* amorphous SiO2 surface with 4.1 OH groups per nm², band of the antisymmetric Si-O stretch of OH bonded to Si (mixed with the bend of OH bonded to Si; one mode per cell) at the reacting site before the step O-H* + SiMe3Cl → O-SiMe3* + HCl, 1.5 nm² surface cell: PBEsol (remark: not checked against measurements; one small patch, and a learned potential made the glass; rough, from few k-points) total in-plane IR intensity per cell (both components added) 200 km/mol